When the (1 0 0) surface of tetragonal MgGa2SiAs4 (I-42m, tetragonal) (8.7 Å film) is calculated with PBEsol, the surface energy is 1.2 J m-2.
When the (1 0 0) surface of monoclinic Sc4STe5 (C2/m, monoclinic) (8.4 Å film) is calculated with HSE06 (remark: doubtful: it includes the strain energy of another functional's geometry), the surface energy is 0.2 J m-2.